cubic MgNiO2 (Fd-3m, no. 227)
functional: r²SCAN+U
formation enthalpy: -2.1 eV per atom

AgGaSi2As4 (Pc)
functional: r²SCAN
formation enthalpy: -0.1 eV per atom

ThPtAu (P-6m2)
functional: r²SCAN+rVV10
formation enthalpy: -0.9 eV per atom

orthorhombic KZnH3 (Pnma, no. 62)
functional: r²SCAN
formation enthalpy: -0.2 eV per atom

orthorhombic Hg2CdTe2S (Cmc2_1, no. 36)
functional: r²SCAN+rVV10
formation enthalpy: -0.3 eV per atom

monoclinic Li5Ag(PO4)2 (Pm, no. 6)
functional: r²SCAN
formation enthalpy: -2.3 eV per atom

rhombohedral molybdenum(IV) sulfide (MoS2) (R-3m, no. 166)
functional: r²SCAN+rVV10
formation enthalpy: -1.0 eV per atom
expt.: MoS2 (P63/mmc): formation enthalpy = -276 kJ/mol, or -0.954 eV/atom

hexagonal indium monobismuthide (InBi) (P-6m2, no. 187)
functional: GGA-PBEsol
formation enthalpy: 0.1 eV per atom

rhombohedral bismuth zinc titanate (Bi2ZnTiO6) (R3, no. 146)
functional: HSE
formation enthalpy: -1.8 eV per atom

rhombohedral GaS2 (R3m, no. 160)
functional: rev-vdW-DF2
formation enthalpy: -0.2 eV per atom

triclinic (NO)(PF5)(PF6) (P1, no. 1)
functional: r²SCAN+rVV10
formation enthalpy: -2.4 eV per atom

NbON (Pca21)
functional: r²SCAN+rVV10
formation enthalpy: -2.0 eV per atom